{"formula": "Hf2AlC MAX phase", "sg": "P63/mmc", "case": "(11-20) surface, 6.5 Å film", "xc": "DFT-HSE06", "remark": "doubtful: it includes the strain energy of another functional's geometry", "γ_surf [J m⁻²]": 2.44}
{"formula": "fcc titanium", "case": "tantalum on a lattice site (Ta_Ti), sublattice concentration 1/27", "xc": "DFT-r2SCAN", "substitution energy [eV]": 0.19}